At the DFT (r2SCAN) level, CsNb4Cl11 (Pmma) shows an effective electron mass in the b direction of 2.5 m0, an electron m* (∥ c) of 3.5 m0 and a m_e* along a of 12 m0.